Hg3I2In2Se5 (P1); r²SCAN+rVV10; net magnetic moment 0.00 μB per atom
H-LaBO3 (P21/m); r2SCAN meta-GGA; shear modulus 45 GPa; Young's modulus 119 GPa
BrHOTl2 (P2_1/m); r²SCAN+rVV10; net magnetic moment 0.00 μB per atom
Cd3Cl4S (P3m1); r²SCAN+D4; theoretical band gap 2.46 eV
AsTe (Fm-3m); r²SCAN+rVV10; density 6.63 g/cm³; energy above competing phases 125 meV/atom; cohesive energy 2.66 eV/atom; states at Fermi level 0.48 per eV per atom
RbCl5 (P63/mmc); HSE06, on the structure from r²SCAN+rVV10; electronic permittivity in HSE06 3.67
ordered Ta0.5Nb0.5Cl4 (C2); r²SCAN+rVV10; net magnetic moment 0.00 μB per atom
lanthanum protactinium oxide LaPaO4 (I4_1/amd); r2SCAN meta-GGA; volume 14.0 Å³ per atom
BrInSb2Se4 (P3m1); r²SCAN+rVV10; hole mass in the heaviest direction 0.72 mₑ; holes' distance to the next band at their edge 0.86 eV; electrons' least distance to the next band, among the states near their edge 0.72 eV; holes' least distance to the next band, among the states near their edge 0.40 eV; mean hole mass within the layers 0.45 mₑ
strontium palladium silicide SrPd2Si2 (I4/mmm); DFT (PBEsol); formation energy -0.80 eV per atom
HfRh3 (Pm-3m); r²SCAN, for the best-conducting or the mean polarisation (remark: above a zero of ε1 at 0.79 eV that is too damped to count); energy of the lowest plasmon for the best-conducting or the mean polarisation 10.38 eV
vanadium molybdenum phosphide VMo2P (I-42m); r2SCAN meta-GGA; spin polarisation of the current, negative for the minority spin 0.0 %; lowest plasma frequency of any direction 1.82 eV; highest plasma frequency of any direction 1.92 eV; resistivity times mean free path 27.4 10⁻¹⁶ Ω m²; resistivity times mean free path, along the best axis 26.7 10⁻¹⁶ Ω m²; resistivity times mean free path, along the worst axis 28.9 10⁻¹⁶ Ω m²
intermetallic LiIn3Bi (R3m); r²SCAN+rVV10; formation energy -0.11 eV per atom
CaGa4 (I4/mmm); r2SCAN meta-GGA; net magnetic moment 0.00 μB per atom
intermetallic ScNbIr2Bi2 (I-42d); r²SCAN+rVV10; hole mass in the heaviest direction 1.96 mₑ; holes' distance to the next band at their edge 0.00 eV; electrons' least distance to the next band, among the states near their edge 0.00 eV; holes' least distance to the next band, among the states near their edge 0.00 eV; mean mass of the heavier carrier 1.14 mₑ
molybdenum ruthenium boride Mo2RuB2 (Immm); r2SCAN meta-GGA; formation energy -0.38 eV per atom
wurtzite SZn (P6_3mc), temperature: 300, bands: hse06, carriers: holes, doping: 19; phonons at Γ and the response to a field (r²SCAN); static permittivity, as AMSET was given it 8.4; polar phonon's effective energy 42 meV
calcium beryllium arsenide CaBe2As2 (P-3m1); HSE06+D3; theoretical least direct gap 2.03 eV; density 4.14 g/cm³; energy above competing phases -107 meV/atom
sodium lithium zinc telluride NaLiZnTe2 (P3m1); HSE06 hybrid DFT; theoretical band gap 1.82 eV
K2Mg3P4Si (C222); HSE06 hybrid DFT; theoretical least direct gap 2.45 eV; density 2.06 g/cm³; energy above competing phases 29 meV/atom
intermetallic Pt2Ga3 (P-3m1); r2SCAN meta-GGA; mean absorption of a small sphere in water from 700 to 1350 nm 7.1 μm² per μm³; mean absorption of a small sphere in water from 400 to 700 nm 13.5 μm² per μm³
actinium oxide Ac2O3 (P-3m1); HSE06 hybrid DFT; net magnetic moment 0.00 μB per atom
hafnium antimonide HfSb (Cmcm); r2SCAN meta-GGA; formation energy -0.62 eV per atom
K2Pd3O4 (R-3m); r2SCAN meta-GGA (remark: without LO-TO splitting); highest zone-center phonon frequency 574 cm⁻¹